Compound & Space group & Case & Method & Theoretical Eg [eV] \\
\hline
WRhNi6 & I4/mmm & (100) surface plane, 5.5-Å-thick slab & r2SCAN & 0.00 \\